Relaxed structures from a DFT study of an N vacancy near the interface of pseudomorphic Al0.5Ga0.5N on GaN(0001)

They can include metastable forms and reference structures, such as a clean host or a free molecule. Learned potentials proposed many of the starting structures, and made any amorphous part.

A periodic cell (Al80Ga240N319, charge +1), relaxed in HSE06:
639
Lattice="12.7344 11.0283 0 -12.7344 11.0283 0 0 0 25.6158" pbc="T T T"
N 0.001 1.84 0.73
N -4.779 4.595 0.681
N -1.592 4.597 0.726
N 1.589 4.595 0.685
N 4.777 4.597 0.73
N -6.371 7.352 0.682
N -3.183 7.354 0.726
N -0.003 7.351 0.682
N 3.185 7.353 0.727
N 6.365 7.351 0.682
N -11.141 10.111 0.73
N -7.962 10.108 0.685
N -4.775 10.111 0.727
N -1.595 10.108 0.681
N 1.593 10.11 0.726
N 4.773 10.108 0.681
N 7.961 10.111 0.726
N 11.14 10.109 0.683
N -9.554 12.866 0.69
N -6.366 12.868 0.73
N -3.186 12.866 0.682
N 0.001 12.868 0.725
N 3.181 12.865 0.681
N 6.368 12.868 0.725
N 9.548 12.866 0.682
N -4.777 15.623 0.681
N -1.59 15.625 0.725
N 1.589 15.622 0.681
N 4.776 15.624 0.725
N -3.182 18.382 0.726
N -0.002 18.38 0.682
N 3.185 18.381 0.726
Ga -3.192 3.674 1.331
Ga 0 3.682 1.342
Ga 3.178 3.68 1.315
Ga -4.781 6.43 1.331
Ga -1.589 6.438 1.344
Ga 1.585 6.435 1.33
Ga 4.781 6.441 1.344
Ga -9.547 9.189 1.342
Ga -6.37 9.185 1.33
Ga -3.178 9.193 1.345
Ga -0.006 9.189 1.331
Ga 3.188 9.195 1.345
Ga 6.361 9.189 1.332
Ga 9.554 9.193 1.345
Ga -11.144 11.948 1.33
Ga -7.959 11.942 1.315
Ga -4.767 11.949 1.344
Ga -1.596 11.945 1.332
Ga 4.769 11.945 1.332
Ga 11.133 11.944 1.33
Ga 1.596 11.951 1.345
Ga 7.962 11.95 1.345
Ga -6.359 14.71 1.342
Ga -3.187 14.702 1.331
Ga 0.005 14.707 1.345
Ga 3.178 14.701 1.332
Ga 6.371 14.707 1.345
Ga -4.78 17.46 1.331
Ga -1.587 17.464 1.345
Ga 1.586 17.456 1.331
Ga 4.78 17.462 1.345
Ga -0.009 20.213 1.33
N -3.187 3.676 3.294
N 0 3.678 3.302
N 3.181 3.674 3.308
N -4.779 6.434 3.295
N -1.591 6.435 3.302
N 1.59 6.429 3.296
N 4.776 6.432 3.304
N -9.55 9.191 3.302
N -6.372 9.192 3.296
N -3.184 9.192 3.303
N -0.003 9.188 3.295
N 3.185 9.19 3.303
N 6.365 9.188 3.295
N 9.553 9.193 3.303
N -7.963 11.948 3.308
N -4.777 11.95 3.304
N -1.596 11.946 3.295
N 1.592 11.948 3.302
N 4.773 11.946 3.294
N 7.961 11.948 3.303
N 11.143 11.948 3.296
N -11.139 11.95 3.317
N -6.365 14.707 3.302
N -3.186 14.704 3.294
N 0.001 14.705 3.302
N 3.181 14.703 3.294
N 6.368 14.706 3.302
N -4.777 17.461 3.294
N -1.59 17.464 3.303
N 1.589 17.461 3.294
N 4.776 17.463 3.302
N 0 20.221 3.296
Ga -9.55 12.868 3.843
Ga -0.011 1.845 3.925
Ga -4.777 4.596 3.932
Ga -1.599 4.598 3.927
Ga 1.582 4.601 3.928
Ga 4.784 4.6 3.925
Ga -6.368 7.352 3.931
Ga -3.187 7.353 3.928
Ga -0.002 7.354 3.931
Ga 3.182 7.354 3.928
Ga 6.369 7.354 3.931
Ga -11.143 10.099 3.925
Ga -7.96 10.1 3.928
Ga -4.776 10.109 3.928
Ga -1.591 10.11 3.932
Ga 1.59 10.109 3.929
Ga 4.775 10.11 3.932
Ga 7.957 10.109 3.929
Ga 11.141 10.11 3.931
Ga -6.36 12.873 3.925
Ga -3.181 12.868 3.931
Ga -0.001 12.866 3.929
Ga 3.184 12.866 3.932
Ga 6.365 12.866 3.929
Ga 9.549 12.868 3.931
Ga -4.77 15.627 3.93
Ga -1.591 15.623 3.928
Ga 1.592 15.622 3.932
Ga 4.773 15.621 3.928
Ga -3.184 18.381 3.928
Ga 0.001 18.38 3.931
Ga 3.182 18.374 3.927
N 0.021 1.842 5.887
N -4.776 4.598 5.89
N -1.591 4.593 5.888
N 1.599 4.573 5.888
N 4.766 4.573 5.886
N 0.002 7.344 5.89
N 3.182 7.346 5.888
N 6.363 7.344 5.89
N -6.373 7.361 5.89
N -3.186 7.353 5.888
N -11.13 10.128 5.887
N -7.975 10.129 5.888
N -4.782 10.112 5.888
N -1.594 10.108 5.89
N 1.59 10.106 5.889
N 4.775 10.107 5.89
N 7.958 10.107 5.889
N 11.147 10.113 5.89
N -6.391 12.87 5.886
N -3.193 12.867 5.89
N -0.004 12.866 5.889
N 3.183 12.866 5.891
N 6.368 12.866 5.889
N 9.558 12.867 5.89
N -4.779 15.622 5.889
N -1.593 15.626 5.888
N 1.591 15.625 5.89
N 4.774 15.625 5.888
N -3.184 18.381 5.888
N 0.004 18.389 5.89
N 3.182 18.385 5.888
Ga -3.187 3.678 6.524
Ga -0.008 3.68 6.53
Ga 3.183 3.683 6.533
Ga -4.778 6.436 6.524
Ga -1.596 6.434 6.524
Ga 1.594 6.435 6.527
Ga 4.771 6.435 6.526
Ga -9.552 9.184 6.53
Ga -6.365 9.193 6.527
Ga -3.185 9.19 6.524
Ga 0 9.188 6.524
Ga 3.182 9.19 6.524
Ga 6.366 9.189 6.524
Ga 9.549 9.19 6.524
Ga -11.154 11.942 6.535
Ga -7.954 11.945 6.533
Ga -4.777 11.944 6.526
Ga -1.594 11.947 6.523
Ga 1.59 11.946 6.523
Ga 4.775 11.947 6.523
Ga 7.959 11.946 6.523
Ga 11.141 11.945 6.527
Ga -6.362 14.708 6.529
Ga -3.182 14.706 6.524
Ga -0.001 14.704 6.523
Ga 3.183 14.704 6.524
Ga 6.365 14.704 6.523
Ga -4.774 17.462 6.525
Ga -1.591 17.463 6.524
Ga 1.592 17.46 6.525
Ga 4.773 17.46 6.524
Ga -0.004 20.221 6.527
N -3.185 3.677 8.48
N -0.002 3.676 8.482
N 3.182 3.664 8.47
N -4.778 6.435 8.48
N -1.594 6.433 8.482
N 1.592 6.428 8.479
N 4.772 6.428 8.481
N -9.553 9.191 8.482
N -6.372 9.195 8.479
N -3.188 9.191 8.482
N -0.002 9.188 8.479
N 3.182 9.187 8.482
N 6.366 9.188 8.479
N 9.552 9.191 8.482
N -4.783 11.949 8.481
N -1.595 11.947 8.479
N 1.589 11.946 8.482
N 4.775 11.946 8.48
N 7.96 11.947 8.482
N 11.147 11.949 8.479
N -11.134 11.953 8.474
N -7.971 11.954 8.47
N -6.368 14.705 8.482
N -3.185 14.705 8.48
N -0.002 14.704 8.482
N 3.182 14.704 8.48
N 6.366 14.704 8.482
N -4.776 17.461 8.48
N -1.592 17.463 8.482
N 1.591 17.463 8.48
N 4.773 17.462 8.482
N 0.002 20.223 8.479
Ga -0.007 1.843 9.122
Ga -4.778 4.597 9.115
Ga -1.599 4.597 9.121
Ga 1.585 4.597 9.118
Ga 4.779 4.596 9.121
Ga -6.369 7.352 9.116
Ga -3.188 7.352 9.118
Ga -0.002 7.353 9.116
Ga 3.181 7.352 9.12
Ga 6.368 7.353 9.116
Ga -11.143 10.103 9.122
Ga -7.962 10.104 9.118
Ga -4.778 10.109 9.12
Ga -1.592 10.109 9.115
Ga 1.589 10.108 9.117
Ga 4.775 10.109 9.115
Ga 7.957 10.108 9.118
Ga 11.142 10.11 9.118
Ga -9.551 12.867 9.134
Ga -6.365 12.871 9.121
Ga -3.183 12.868 9.116
Ga -0.003 12.865 9.117
Ga 3.183 12.866 9.114
Ga 6.365 12.865 9.117
Ga 9.549 12.868 9.116
Ga -4.771 15.626 9.118
Ga -1.593 15.623 9.118
Ga 1.592 15.623 9.115
Ga 4.773 15.621 9.118
Ga -3.185 18.381 9.118
Ga 0.001 18.38 9.116
Ga 3.181 18.375 9.121
N -0.001 1.836 11.074
N -4.774 4.597 11.07
N -1.595 4.593 11.077
N 1.595 4.594 11.068
N 4.769 4.591 11.074
N 3.179 7.349 11.076
N -6.367 7.355 11.07
N -3.188 7.351 11.076
N 0.001 7.351 11.07
N 6.367 7.351 11.07
N -11.146 10.111 11.074
N -7.959 10.114 11.068
N -4.781 10.109 11.076
N -1.592 10.11 11.07
N 1.588 10.107 11.076
N 4.776 10.109 11.07
N 7.955 10.107 11.076
N 11.144 10.111 11.071
N -9.55 12.868 11.075
N -6.375 12.864 11.074
N -3.185 12.867 11.07
N -0.005 12.865 11.076
N 3.184 12.867 11.07
N 6.364 12.865 11.076
N 9.553 12.867 11.07
N -4.776 15.624 11.071
N -1.596 15.622 11.076
N 1.592 15.625 11.071
N 4.771 15.623 11.076
N -3.188 18.379 11.076
N 0.001 18.384 11.07
N 3.18 18.381 11.077
Ga -3.188 3.675 11.717
Ga 0 3.678 11.708
Ga 3.18 3.676 11.724
Ga -4.78 6.432 11.716
Ga -1.592 6.435 11.706
Ga 1.588 6.432 11.717
Ga 4.776 6.435 11.707
Ga -9.55 9.191 11.708
Ga -6.371 9.189 11.718
Ga -3.183 9.191 11.706
Ga -0.004 9.189 11.716
Ga 3.184 9.192 11.705
Ga 6.363 9.189 11.716
Ga 9.55 9.191 11.706
Ga -11.144 11.948 11.713
Ga -7.962 11.945 11.724
Ga -4.775 11.948 11.707
Ga -1.596 11.945 11.716
Ga 1.592 11.948 11.704
Ga 4.772 11.946 11.715
Ga 7.959 11.948 11.705
Ga 11.138 11.946 11.718
Ga -6.366 14.706 11.707
Ga -3.187 14.703 11.717
Ga 0 14.705 11.705
Ga 3.18 14.702 11.716
Ga 6.367 14.705 11.705
Ga -4.779 17.46 11.717
Ga -1.591 17.463 11.706
Ga 1.588 17.459 11.717
Ga 4.776 17.462 11.706
Ga -0.004 20.217 11.718
N -3.215 3.659 13.682
N 0.03 3.694 13.659
N 3.152 3.658 13.684
N -4.807 6.416 13.682
N 1.56 6.414 13.682
N 4.805 6.449 13.658
N -1.562 6.451 13.659
N -9.521 9.209 13.659
N -6.4 9.174 13.682
N -3.155 9.208 13.658
N -0.032 9.172 13.682
N 3.213 9.207 13.658
N 6.336 9.172 13.682
N 9.581 9.208 13.658
N -7.991 11.93 13.685
N -1.624 11.93 13.681
N 4.744 11.929 13.681
N 11.112 11.931 13.682
N -11.113 11.965 13.661
N -4.747 11.966 13.658
N 1.621 11.965 13.658
N 7.989 11.965 13.658
N -6.339 14.722 13.658
N -3.215 14.687 13.682
N 0.029 14.722 13.658
N 3.152 14.687 13.682
N 6.397 14.722 13.658
N -4.807 17.444 13.682
N 1.561 17.445 13.682
N -1.562 17.48 13.658
N 4.805 17.48 13.659
N -0.03 20.202 13.682
Ga 0.001 1.84 14.282
Al -4.778 4.595 14.265
Ga -1.591 4.597 14.28
Al 1.589 4.595 14.269
Ga 4.777 4.597 14.282
Al -6.37 7.351 14.266
Ga -3.183 7.354 14.279
Al -0.003 7.352 14.266
Ga 3.185 7.354 14.28
Al 6.365 7.352 14.266
Ga -11.141 10.11 14.282
Al -7.961 10.108 14.269
Ga -4.774 10.111 14.28
Al -1.594 10.109 14.265
Ga 1.593 10.111 14.278
Al 4.773 10.108 14.265
Ga 7.96 10.111 14.278
Al 11.14 10.109 14.266
Al -9.553 12.866 14.27
Ga -6.365 12.868 14.282
Al -3.186 12.866 14.266
Ga 0.001 12.868 14.278
Al 3.181 12.865 14.264
Ga 6.368 12.868 14.278
Al 9.548 12.866 14.266
Al -4.777 15.623 14.266
Ga -1.59 15.625 14.279
Al 1.589 15.622 14.265
Ga 4.777 15.625 14.278
Ga -3.182 18.382 14.279
Al -0.002 18.38 14.266
Ga 3.185 18.382 14.28
N 0.028 1.855 16.238
N -4.809 4.577 16.161
N -1.563 4.612 16.237
N 1.558 4.576 16.163
N 4.803 4.611 16.238
N -6.401 7.334 16.161
N -0.033 7.333 16.161
N 6.333 7.333 16.161
N -3.156 7.369 16.236
N 3.211 7.368 16.236
N -11.115 10.127 16.238
N -7.993 10.091 16.163
N -4.748 10.126 16.237
N -1.625 10.091 16.161
N 1.619 10.126 16.236
N 4.742 10.09 16.16
N 7.987 10.126 16.236
N 11.11 10.091 16.162
N -9.584 12.848 16.164
N -3.218 12.848 16.161
N 3.15 12.848 16.16
N 9.518 12.848 16.161
N -6.34 12.883 16.238
N 0.027 12.883 16.235
N 6.395 12.883 16.235
N -4.809 15.604 16.161
N -1.564 15.64 16.236
N 1.558 15.605 16.161
N 4.803 15.641 16.236
N -3.156 18.397 16.236
N -0.033 18.363 16.161
N 3.211 18.398 16.237
Ga -3.194 3.671 16.806
Al 0.004 3.68 16.804
Ga 3.173 3.671 16.809
Ga -4.786 6.428 16.806
Al -1.587 6.436 16.802
Ga 1.581 6.428 16.807
Al 4.78 6.437 16.803
Al -9.546 9.193 16.804
Ga -6.377 9.185 16.807
Al -3.179 9.194 16.802
Ga -0.01 9.185 16.805
Al 3.188 9.194 16.801
Ga 6.357 9.185 16.805
Al 9.555 9.194 16.802
Ga -7.969 11.942 16.809
Ga -1.602 11.942 16.805
Ga 4.765 11.942 16.805
Ga 11.132 11.942 16.807
Al -11.138 11.951 16.805
Al -4.771 11.95 16.803
Al 1.596 11.95 16.8
Al 7.963 11.95 16.801
Al -6.363 14.708 16.804
Ga -3.194 14.699 16.806
Al 0.004 14.707 16.801
Ga 3.173 14.699 16.805
Al 6.371 14.708 16.801
Ga -4.786 17.456 16.806
Al -1.588 17.465 16.801
Ga 1.582 17.456 16.806
Al 4.78 17.465 16.801
Ga -0.011 20.213 16.807
N 0.034 3.696 18.698
N -1.559 6.453 18.696
N 4.809 6.453 18.697
N -9.518 9.211 18.698
N -3.151 9.21 18.696
N 3.217 9.21 18.696
N 9.584 9.21 18.696
N -11.109 11.967 18.699
N -4.743 11.967 18.697
N 1.625 11.967 18.695
N 7.993 11.967 18.696
N -6.334 14.724 18.698
N 0.033 14.724 18.695
N 6.4 14.724 18.695
N -1.558 17.482 18.696
N 4.809 17.482 18.696
N -3.216 3.658 18.765
N 3.151 3.658 18.768
N -4.808 6.415 18.765
N 1.559 6.415 18.766
N -6.4 9.173 18.766
N -0.033 9.172 18.765
N 6.335 9.172 18.765
N -7.992 11.93 18.768
N -1.625 11.929 18.765
N 4.743 11.929 18.764
N 11.111 11.929 18.767
N -3.216 14.686 18.765
N 3.151 14.686 18.764
N -4.808 17.443 18.765
N 1.559 17.444 18.765
N -0.032 20.201 18.767
Ga 0.007 1.843 19.336
Al -4.782 4.592 19.333
Ga -1.585 4.6 19.335
Al 1.585 4.593 19.336
Ga 4.783 4.601 19.336
Al -6.374 7.349 19.334
Al -0.007 7.35 19.334
Al 6.361 7.349 19.334
Ga -3.176 7.357 19.334
Ga 3.191 7.358 19.335
Ga -11.135 10.114 19.336
Al -7.965 10.106 19.335
Ga -4.768 10.114 19.335
Al -1.598 10.106 19.333
Ga 1.599 10.114 19.334
Al 4.769 10.106 19.333
Ga 7.966 10.114 19.334
Al 11.136 10.106 19.334
Al -9.557 12.863 19.337
Ga -6.359 12.871 19.336
Al -3.19 12.863 19.334
Ga 0.008 12.871 19.334
Al 3.177 12.863 19.333
Ga 6.374 12.871 19.334
Al 9.544 12.863 19.334
Al -4.781 15.621 19.334
Ga -1.584 15.628 19.334
Al 1.585 15.62 19.333
Ga 4.783 15.628 19.334
Ga -3.176 18.386 19.334
Al -0.006 18.377 19.334
Ga 3.191 18.385 19.335
N -4.811 4.575 21.227
N 1.556 4.575 21.23
N -6.403 7.333 21.228
N -0.036 7.332 21.228
N 6.332 7.332 21.228
N -7.995 10.09 21.23
N -1.628 10.089 21.227
N 4.74 10.089 21.227
N 11.107 10.09 21.228
N -9.586 12.847 21.232
N -3.219 12.846 21.228
N 3.148 12.846 21.226
N 9.515 12.846 21.228
N -4.811 15.603 21.228
N 1.556 15.604 21.227
N -0.036 18.361 21.228
N 0.03 1.856 21.3
N -1.562 4.613 21.298
N 4.805 4.613 21.3
N -3.154 7.37 21.297
N 3.213 7.37 21.298
N -11.113 10.128 21.3
N -4.746 10.127 21.298
N 1.622 10.127 21.296
N 7.989 10.127 21.296
N -6.338 12.884 21.3
N 0.03 12.884 21.296
N 6.397 12.884 21.296
N -1.562 15.641 21.296
N 4.805 15.641 21.296
N -3.154 18.398 21.297
N 3.213 18.399 21.297
Ga -3.195 3.671 21.863
Al 0.004 3.68 21.866
Ga 3.173 3.671 21.865
Ga -4.786 6.427 21.863
Al -1.588 6.437 21.865
Ga 1.581 6.429 21.863
Al 4.78 6.438 21.865
Al -9.546 9.193 21.866
Ga -6.377 9.184 21.863
Al -3.179 9.194 21.865
Ga -0.011 9.185 21.863
Al 3.188 9.194 21.865
Ga 6.356 9.185 21.863
Al 9.555 9.194 21.865
Ga -7.969 11.942 21.865
Ga -1.602 11.942 21.863
Ga 4.765 11.942 21.863
Ga 11.131 11.942 21.863
Al -11.138 11.95 21.867
Al -4.77 11.95 21.865
Al 1.596 11.951 21.864
Al 7.963 11.951 21.864
Al -6.362 14.708 21.866
Ga -3.193 14.699 21.863
Al 0.005 14.707 21.864
Ga 3.173 14.699 21.862
Al 6.371 14.707 21.864
Ga -4.786 17.457 21.863
Al -1.587 17.465 21.864
Ga 1.581 17.455 21.863
Al 4.78 17.464 21.864
Ga -0.011 20.212 21.863
N -3.218 3.657 23.824
N 0.034 3.697 23.764
N 3.149 3.657 23.829
N -4.81 6.414 23.823
N 1.557 6.414 23.825
N -1.557 6.454 23.762
N 4.81 6.454 23.763
N -9.516 9.211 23.764
N -6.402 9.171 23.825
N -3.149 9.211 23.762
N -0.035 9.171 23.823
N 3.218 9.211 23.761
N 6.333 9.171 23.823
N 9.586 9.211 23.762
N -7.993 11.929 23.829
N -1.626 11.928 23.823
N 4.741 11.928 23.823
N 11.108 11.928 23.826
N -11.108 11.968 23.767
N -4.741 11.968 23.763
N 1.626 11.968 23.761
N 7.994 11.968 23.761
N -6.332 14.725 23.764
N -3.218 14.685 23.824
N 0.035 14.725 23.761
N 3.149 14.685 23.823
N 6.402 14.725 23.761
N -4.81 17.443 23.824
N 1.557 17.442 23.823
N -1.557 17.482 23.761
N 4.81 17.482 23.761
N -0.034 20.2 23.825
Ga 0.002 1.842 24.386
Al -4.781 4.593 24.396
Ga -1.589 4.6 24.386
Al 1.586 4.595 24.395
Ga 4.782 4.601 24.386
Al -6.371 7.349 24.396
Ga -3.18 7.356 24.387
Al -0.005 7.352 24.396
Ga 3.188 7.357 24.387
Al 6.364 7.352 24.396
Ga -11.139 10.111 24.386
Al -7.962 10.106 24.395
Ga -4.77 10.112 24.387
Al -1.596 10.108 24.396
Ga 1.596 10.113 24.387
Al 4.771 10.108 24.396
Ga 7.963 10.113 24.387
Al 11.138 10.107 24.396
Al -9.555 12.865 24.395
Ga -6.36 12.87 24.386
Al -3.186 12.865 24.396
Ga 0.005 12.87 24.387
Al 3.18 12.864 24.396
Ga 6.371 12.87 24.387
Al 9.545 12.865 24.396
Al -4.777 15.623 24.395
Ga -1.586 15.627 24.387
Al 1.588 15.621 24.396
Ga 4.78 15.626 24.387
Ga -3.178 18.384 24.387
Al -0.004 18.378 24.396
Ga 3.188 18.381 24.386
